DFT results

TmPr2K3Te6 [C2/m, monoclinic]
functional: r2SCAN+rVV10
formation energy: -1.7 eV per atom